DFT results

amorphous 2:1:3 indium-gallium-zinc oxide, In atom (neighbours O at 2.07, 2.22, 2.24 and 2.29 Å; H at 1.78 Å; nearest metal In at 3.29 Å; 1.78 Å from the defect) at an O vacancy holding two H (charge +2; as one H on metal and a hydroxyl; the missing O was bonded to 3 In and 1 Zn; nearest metals In at 2.0 Å, Zn at 2.3 Å, In at 2.4 Å, In at 2.8 Å and Zn at 2.8 Å) by HSE06 ΔSCF on r2SCAN geometries (remark: not checked against measurements; a learned potential made the glass; without the cell's charged background, about 0.2 eV higher per unit of positive charge) -> core-electron binding energy shift ΔCEBE of In 3d from the In mean in the defect-free film 0.39 eV
indium zinc oxide (amorphous, 2 In per 1 Zn), In atom (neighbours O at 2.04, 2.15, 2.16, 2.21 and 2.24 Å; nearest metal Zn at 3.15 Å; 2.49 Å from the defect) at an O vacancy (charge +2; the missing O was bonded to 3 In and 1 Zn; nearest metals Zn at 2.0 Å, In at 2.4 Å, In at 2.5 Å, In at 2.6 Å and In at 3.3 Å) by LAK ΔSCF on r2SCAN geometries (remark: not checked against measurements; a learned potential made the glass; without the cell's charged background, about 0.2 eV higher per unit of positive charge) -> core-electron binding energy shift ΔCEBE of In 3d from the In mean in the defect-free film 0.22 eV
amorphous In-Ga oxide (In:Ga = 3:1), nearest metal to an H on metal at interstitial H (charge -1) by HSE06 ΔSCF on r2SCAN geometries (remark: not checked against measurements; a learned potential made the glass; without the cell's charged background, about 0.2 eV higher per unit of positive charge; some sites may ionize in a larger cell; some sites aren't minima in HSE06; some sites include a lasting rearrangement of the glass; most sites probably have a lower form) -> In 3d XPS binding-energy shift from the element's average in the defect-free film (mean over 26 In-occupied sites) -0.23 eV, lowest In 3d binding energy shift among 26 In sites with respect to the In average in the defect-free film -0.68 eV, In 3d chemical shift with respect to the average In 3d binding energy in the defect-free film, highest of 26 sites where that atom is indium 0.23 eV, In 3d core-level binding energy shift relative to the In average in the defect-free film, averaged over the 10 sites bonded to 4 O and 1 H -0.02 eV, In 3d core-level binding energy shift relative to the In average in the defect-free film, averaged over the 14 sites bonded to 5 O and 1 H -0.39 eV
indium zinc oxide (amorphous, 1 In per 5 Zn), In atom (with a share of the trapped electrons; neighbours O at 2.08, 2.16 and 2.24 Å; nearest metal Zn at 2.68 Å; 1.25 Å from the defect) at an O vacancy (charge 0; the missing O was bonded to 2 In and 2 Zn; nearest metals In at 1.2 Å, Zn at 2.0 Å, In at 2.5 Å, Zn at 2.7 Å and Zn at 3.6 Å) by HSE06 ΔSCF on r2SCAN geometries (remark: not checked against measurements; a learned potential made the glass) -> core-electron binding energy shift ΔCEBE of In 3d from the In mean in the defect-free film -0.35 eV
amorphous In3GaZn2O8 capped with amorphous Al2O3, In atom (bonded to 4 O at 2.06 to 2.35 Å and 1 C at 2.17 Å; bonded to the added C; 0.8 Å into the amorphous In3GaZn2O8 from the interface) at C on O's site with added H (charge +5; 0.7 Å into the amorphous In3GaZn2O8 from the interface) in a stack by PBEsol ΔSCF on HSE06 geometries (remark: atoms' shifts narrowly missed their lab check; one small model of the interface; includes a wider rearrangement of the stack; an unsure alignment; atoms move off their sites) -> In 3d BE shift vs. the same atom without the defect 0.37 eV, initial-state contribution to the In 3d core-level shift relative to the same atom without the defect 0.53 eV, final-state contribution to the In 3d core-level shift relative to the same atom without the defect -0.16 eV
amorphous 2:1:2 indium-gallium-zinc oxide, In atom (with a share of the trapped electrons; neighbours O at 2.09, 2.16 and 2.19 Å; nearest metal Zn at 2.71 Å; 2.82 Å from the defect) at an O vacancy holding one H (charge -1; as H on metal; the missing O was bonded to 1 Ga and 3 Zn; nearest metals Zn at 1.7 Å, Ga at 2.1 Å, Zn at 2.5 Å, Zn at 2.8 Å and In at 2.8 Å) by LAK ΔSCF on r2SCAN geometries (remark: not checked against measurements; a learned potential made the glass; it may ionize in a larger cell; metals trap two of the electrons, and in HSE06 such forms are almost never as stable as charge +1; without the cell's charged background, about 0.2 eV higher per unit of positive charge) -> core-electron binding energy shift ΔCEBE of In 3d from the In mean in the defect-free film -0.08 eV
indium zinc oxide (amorphous, 1 In per 1 Zn), In atom (with a share of the trapped electrons; neighbours O at 2.12, 2.22, 2.29 and 2.38 Å; nearest metal Zn at 2.84 Å; 1.95 Å from the defect) at an O vacancy with one H 3.6 Å away (charge -1; as H on metal; the missing O was bonded to 1 In and 3 Zn; the metals nearest to the vacant site are In at 2.0 Å, Zn at 2.1 Å, In at 2.4 Å, In at 2.6 Å and Zn at 3.1 Å) by LAK ΔSCF on r2SCAN geometries (remark: not checked against measurements; a learned potential made the glass; it may ionize in a larger cell; metals trap two of the electrons, and in HSE06 such forms are almost never as stable as charge +1; without the cell's charged background, about 0.2 eV higher per unit of positive charge) -> core-electron binding energy shift ΔCEBE of In 3d from the In mean in the defect-free film -0.65 eV
amorphous In-Zn oxide (In:Zn = 1:2), In atom (with a share of the trapped electrons; neighbours O at 2.13, 2.16, 2.16, 2.22 and 2.25 Å; nearest metal Zn at 2.88 Å; 2.53 Å from the defect) at interstitial H (charge -1; as a hydroxyl; nearest metals Zn at 2.4 Å, In at 2.5 Å, Zn at 2.6 Å, In at 2.7 Å and Zn at 2.7 Å) by r2SCAN ΔSCF (remark: not checked against measurements; a learned potential made the glass; it may ionize in a larger cell; metals trap two of the electrons, and in HSE06 such forms are almost never as stable as charge +1; without the cell's charged background, about 0.2 eV higher per unit of positive charge) -> core-electron binding energy shift ΔCEBE of In 3d from the In mean in the defect-free film -0.19 eV
amorphous InGaZn4O7 capped with amorphous HfO2, In atom (bonded to 6 O at 2.12 to 2.25 Å; 4.1 Å from the defect's centre; 4.1 Å into the amorphous InGaZn4O7 from the interface) at a Zn vacancy with added H (charge -1; 1.4 Å into the amorphous InGaZn4O7 from the interface) in a stack by HSE06 ΔSCF (remark: atoms' shifts narrowly missed their lab check; one small model of the interface; includes a wider rearrangement of the stack; the passivant doesn't stay bonded at the defect) -> In 3d BE shift vs. the same atom without the defect -0.63 eV
amorphous In-Ga-Zn oxide (In:Ga:Zn = 2:3:1), In atom (with a share of the trapped electrons; neighbours O at 2.14, 2.15, 2.19 and 2.23 Å; nearest metal In at 2.92 Å; 2.05 Å from the defect) at an O vacancy holding one H (charge -1; as H on metal; the missing O was bonded to 2 In and 2 Ga; nearest metals In at 1.6 Å, In at 2.1 Å, Ga at 2.2 Å, Ga at 2.3 Å and Zn at 3.4 Å) by HSE06 ΔSCF on r2SCAN geometries (remark: not checked against measurements; a learned potential made the glass; metals trap two of the electrons, and in HSE06 such forms are almost never as stable as charge +1; without the cell's charged background, about 0.2 eV higher per unit of positive charge) -> core-electron binding energy shift ΔCEBE of In 3d from the In mean in the defect-free film -0.76 eV
indium gallium oxide (amorphous, 1 In per 1 Ga), In atom (neighbours O at 2.06, 2.09, 2.17, 2.17 and 2.23 Å; nearest metal In at 3.09 Å; 2.61 Å from the defect) at an O vacancy (charge +2; the missing O was bonded to 3 In and 1 Ga; nearest metals In at 2.4 Å, In at 2.4 Å, Ga at 2.5 Å, In at 2.6 Å and Ga at 3.1 Å) by HSE06 ΔSCF on r2SCAN geometries (remark: not checked against measurements; a learned potential made the glass; includes a lasting rearrangement of the glass; without the cell's charged background, about 0.2 eV higher per unit of positive charge) -> core-electron binding energy shift ΔCEBE of In 3d from the In mean in the defect-free film 0.22 eV
amorphous 2:1:1 indium-gallium-zinc oxide, In atom (neighbours O at 2.07, 2.14, 2.16 and 2.20 Å; H at 1.80 Å; nearest metal Ga at 3.03 Å; 1.8 Å from the defect) at an O vacancy holding two H (charge 0; as two H on metals; the missing O was bonded to 3 In; nearest metals In at 1.9 Å, In at 2.1 Å, In at 2.3 Å, In at 3.1 Å and Ga at 3.4 Å) by LAK ΔSCF on r2SCAN geometries (remark: not checked against measurements; a learned potential made the glass) -> core-electron binding energy shift ΔCEBE of In 3d from the In mean in the defect-free film 0.22 eV
low-density a-InGaZnO4 model with ρ = 4.75 g·cm⁻³, In atom (with a share of the trapped electrons; neighbours O at 2.14, 2.22 and 2.27 Å; nearest metal Ga at 3.00 Å; 1.71 Å from the defect) at an O vacancy holding one H (charge -1; as H on metal; the missing O was bonded to 2 In, 1 Ga and 1 Zn; nearest metals In at 1.7 Å, Ga at 2.0 Å, In at 2.4 Å, Zn at 2.7 Å and Zn at 3.4 Å) by LAK ΔSCF on r2SCAN geometries (remark: not checked against measurements; a learned potential made the glass; it may ionize in a larger cell; metals trap two of the electrons, and in HSE06 such forms are almost never as stable as charge +1; without the cell's charged background, about 0.2 eV higher per unit of positive charge) -> core-electron binding energy shift ΔCEBE of In 3d from the In mean in the defect-free film -0.38 eV
amorphous In-Ga-Zn oxide (In:Ga:Zn = 1:4:1), In atom (with a share of the trapped electrons; neighbours O at 2.17, 2.19, 2.29 and 2.32 Å; nearest metal Zn at 2.57 Å; 4.3 Å from the defect) at interstitial H (charge -1; as a hydroxyl; nearest metals Zn at 2.3 Å, Ga at 2.3 Å, In at 2.5 Å, Ga at 2.8 Å and Ga at 3.0 Å) by r2SCAN ΔSCF (remark: not checked against measurements; a learned potential made the glass; metals trap two of the electrons, and in HSE06 such forms are almost never as stable as charge +1; without the cell's charged background, about 0.2 eV higher per unit of positive charge) -> core-electron binding energy shift ΔCEBE of In 3d from the In mean in the defect-free film -0.53 eV
amorphous 10:1:1 indium-gallium-zinc oxide, In atom (neighbours O at 2.10, 2.18, 2.21, 2.25 and 2.43 Å; H at 1.83 Å; nearest metal Zn at 3.14 Å; 1.83 Å from the defect) at an O vacancy holding two H (charge 0; as two H on metals; the missing O was bonded to 2 Ga and 1 Zn; nearest metals Ga at 1.6 Å, Ga at 2.1 Å, Zn at 2.1 Å, Ga at 3.2 Å and In at 3.5 Å) by HSE06 ΔSCF on r2SCAN geometries (remark: not checked against measurements; a learned potential made the glass; includes a lasting rearrangement of the glass) -> core-electron binding energy shift ΔCEBE of In 3d from the In mean in the defect-free film -0.28 eV
amorphous 5:1:3 indium-gallium-zinc oxide, In atom (neighbours O at 2.12, 2.12, 2.16, 2.19, 2.33 and 2.46 Å; nearest metal Zn at 3.23 Å; 3.67 Å from the defect) at interstitial H (charge +1; as a hydroxyl; nearest metals Ga at 2.3 Å, In at 2.5 Å, Ga at 2.8 Å, In at 2.9 Å and Zn at 3.0 Å) by LAK ΔSCF on r2SCAN geometries (remark: not checked against measurements; a learned potential made the glass; includes a lasting rearrangement of the glass; without the cell's charged background, about 0.2 eV higher per unit of positive charge) -> core-electron binding energy shift ΔCEBE of In 3d from the In mean in the defect-free film -0.19 eV
amorphous In2O3 capped with amorphous HfO2, In atom (bonded to 5 O at 2.07 to 2.18 Å; 2.6 Å from the defect's centre; 2.4 Å into the amorphous In2O3 from the interface) at an O vacancy (charge +2; at the interface) in a stack by PBEsol ΔSCF on HSE06 geometries (remark: atoms' shifts narrowly missed their lab check; one small model of the interface; includes a wider rearrangement of the stack) -> ΔBE(In 3d) vs. the interior mean of defect-free amorphous In2O3 -0.06 eV, ΔE_init(In 3d) relative to the mean binding energy inside defect-free a-In2O3 -0.07 eV, final-state term in ΔEB(In 3d), taking the interior mean of the defect-free amorphous In2O3 as zero 0.01 eV
amorphous In-Ga-Zn oxide (In:Ga:Zn = 3:1:1), In atom (neighbours O at 2.14, 2.17, 2.25, 2.25 and 2.28 Å; H at 1.84 Å; nearest metal Ga at 3.02 Å; 1.84 Å from the defect) at an O vacancy holding two H (charge +2; as one H on metal and a hydroxyl; the missing O was bonded to 4 In; nearest metals In at 2.1 Å, In at 2.5 Å, In at 2.6 Å, In at 3.1 Å and In at 3.7 Å) by HSE06 ΔSCF on r2SCAN geometries (remark: not checked against measurements; a learned potential made the glass; without the cell's charged background, about 0.2 eV higher per unit of positive charge) -> core-electron binding energy shift ΔCEBE of In 3d from the In mean in the defect-free film -0.08 eV
indium gallium oxide (amorphous, 2 In per 1 Ga), random atom, non-defective by HSE06 ΔSCF on r2SCAN geometries (remark: not checked against measurements; a learned potential made the glass) -> avg. ΔBE(In 3d) (16 sites, vs. mean In BE of the defect-free film) -0.07 eV, minimum ΔEB(In 3d) over 16 sites, referenced to the mean for In in the defect-free film -0.42 eV, In 3d core-level shift (CLS) from the mean In 3d BE of the defect-free film, maximum across 16 sites 0.59 eV, 1σ scatter in ΔEB(In 3d) over 16 sites 0.28 eV, In 3d ⟨ΔEb⟩ over the 7 sites with bonds to 5 O (zero at the mean In binding energy of the film without defects) 0.13 eV, In 3d ⟨ΔEb⟩ over the 9 sites with bonds to 6 O (zero at the mean In binding energy of the film without defects) -0.22 eV
indium zinc oxide (amorphous, 5 In per 1 Zn), In atom (neighbours O at 2.09, 2.10, 2.14, 2.18 and 2.24 Å; nearest metal In at 3.17 Å; 2.1 Å from the defect) at an O vacancy (charge +2; the missing O was bonded to 4 In; nearest metals In at 2.1 Å, In at 2.4 Å, In at 2.6 Å, In at 3.1 Å and In at 3.1 Å) by r2SCAN ΔSCF (remark: not checked against measurements; a learned potential made the glass; without the cell's charged background, about 0.2 eV higher per unit of positive charge) -> core-electron binding energy shift ΔCEBE of In 3d from the In mean in the defect-free film 0.48 eV
amorphous In-Ga oxide (In:Ga = 1:2), In atom (neighbours O at 2.07, 2.07, 2.20, 2.28, 2.28 and 2.53 Å; nearest metal In at 3.02 Å), defect-free, quenched sample 8 by LAK ΔSCF on r2SCAN geometries (remark: not checked against measurements; a learned potential made the glass) -> core-electron binding energy shift ΔCEBE of In 3d from the In mean in the defect-free film 0.51 eV
amorphous In-Ga-Zn oxide (In:Ga:Zn = 3:2:1), metal with a share of the trapped electrons at an O vacancy holding one H (charge -1; with two electrons trapped on metals) by r2SCAN ΔSCF (remark: not checked against measurements; a learned potential made the glass; without the cell's charged background, about 0.2 eV higher per unit of positive charge; most sites may ionize in a larger cell; some sites include a lasting rearrangement of the glass; most sites are probably less stable than at charge +1) -> lowest In 3d binding energy shift among 39 In sites with respect to the In average in the defect-free film -1.01 eV, In 3d chemical shift with respect to the average In 3d binding energy in the defect-free film, highest of 39 sites where that atom is indium 0.00 eV, In 3d ⟨ΔEb⟩ over the 10 sites with bonds to 3 O (zero at the mean In binding energy of the film without defects) -0.45 eV, In 3d ⟨ΔEb⟩ over the 14 sites with bonds to 4 O (zero at the mean In binding energy of the film without defects) -0.43 eV, In 3d core-level binding energy shift relative to the In average in the defect-free film, averaged over the 3 sites bonded to 4 O and 1 H -0.35 eV, In 3d ⟨ΔEb⟩ over the 10 sites with bonds to 5 O (zero at the mean In binding energy of the film without defects) -0.47 eV